ωB97M-V//ωB97X-D3(BJ) run on gas-phase dissociative electron attachment e⁻ + Si(NMe2)(OMe)3 → Si(OMe)3⁻ + NMe2 (remark: not checked against measurements) finished: thermochemical threshold energy at 0 K = 2.92 eV
ωB97X-D3(BJ) run on gaseous TiCpBr3⁺, doublet, cation of: tribromo(cyclopentadienyl)titanium finished: lowest Hirshfeld spin population on one Br atom = 0.01, highest Hirshfeld spin population on one Br atom = 0.50
RPBE ΔSCF on r²SCAN+rVV10 geometries run on bare Ru(0001), surface Ru atom (bonded to H and 9 Ru; level with the adsorbate-free surface's top heavy atom; one of 2 alike) beside reacted B2H6 (split into B2H5 (on Ru) and H (on Ru)), coverage 0.99 per nm² (remark: its lab check passed, but had no case like this; other products may be lower) finished: core-level Ru 3d5/2 binding energy (from the Fermi level, calibrated to one measured line) = 279.63 eV, core-level Ru 3d5/2 binding-energy shift (relative to the substrate's own line) = -0.36 eV
RPBE//rev-vdW-DF2 run on SiHCH3* ⟶ SiCH3* + H* at the Si-terminated (011) facet of PtSi (lattice constants b < a < c) finished: activation barrier from the adsorbed reactant = 0.49 eV
HSE06 ΔSCF on r²SCAN geometries run on Ga-Zn-O in the amorphous phase (Ga:Zn at. ratio 2:1), Ga atom (with a share of the trapped electrons; neighbours O at 1.89 and 1.90 Å; H at 1.58 Å; nearest metal Ga at 2.40 Å; 1.3 Å from the defect) at an O vacancy holding one H (charge -1; as H on metal; the missing O was bonded to 2 Ga and 1 Zn; nearest metals Ga at 1.3 Å, Ga at 2.0 Å, Zn at 2.1 Å, Ga at 3.1 Å and Ga at 3.3 Å) (remark: not checked against measurements; a learned potential made the glass; metals trap two of the electrons, and in HSE06 such forms are almost never as stable as charge +1; without the cell's charged background, about 0.2 eV higher per unit of positive charge) finished: core-level Ga 2p binding-energy shift (relative to its element's mean in the defect-free film) = -0.34 eV
rev-vdW-DF2 run on reaction Mo(C6H6)2* → Mo(cyclo[CCHCHCHCHCH])(C6H6)* + H* on Mo(110) precovered with 9.1 NH per nm², in-plane cell area 1.75 nm² (remark: the barrier may be too high, as the path starts above the reactants' lowest state; the layer rearranges into a higher form than its reference, and a lower one may exist) finished: C-H distance in the transition state (breaking bond) = 1.43 Å, magnitude of the transition state's imaginary frequency (rigid slab) = 957 cm-1, net Bader charge on the adsorbate in the transition state = -0.87 e, zero-point correction to the forward barrier = -0.15 eV
PBE0-D3(BJ) run on gas-phase reaction AlMe2(SH) → AlMe2 + SH (remark: not checked against measurements) finished: bond dissociation enthalpy at 298 K = 400.1 kJ/mol, reaction entropy at 298 K and 1 bar = 143 J/(mol K)
r²SCAN + defect scattering theory run on Al3V [I4/mmm], interstitial Al, D022 structure (remark: not checked against measurements; only the initial slope, as a whole at.% may add far less; may not be converged with the cell's size; a host atom left its site as it relaxed; may not be converged with the k-points) finished: residual resistivity in the dilute limit (averaged over directions) = 147 μΩ cm per at.%, residual resistivity in the dilute limit (along a) = 152 μΩ cm per at.%, residual resistivity in the dilute limit (along c) = 137 μΩ cm per at.%